Computed values

## rutile TiO2 [P42/mnm], interstitial H next to interstitial H, charge 0, spin 1, about C1 symmetry, nucleus: Ti with 6 O at 1.99 to 2.04 Å, 5.46 Å from the atom with the most spin
r2SCAN on HSE06 geometries results
remark: not checked against measurements
CQ(⁴⁷Ti): 12.9 MHz